Calculated properties

- amorphous form of InGaZnO4, O atom (bonded to 1 In and 2 Ga; 3.87 Å from the defect) at interstitial H (charge -1; as a hydroxyl; nearest metals Ga at 2.5 Å, Zn at 2.7 Å, In at 3.0 Å, In at 3.2 Å and Zn at 3.6 Å): LAK on r2SCAN geometries (remark: such values missed their lab check; a learned potential made the glass; metals trap two of the electrons, and in HSE06 such forms are almost never as stable as charge +1; includes a lasting rearrangement of the glass) oxygen-17 quadrupolar coupling C_Q 5.11 MHz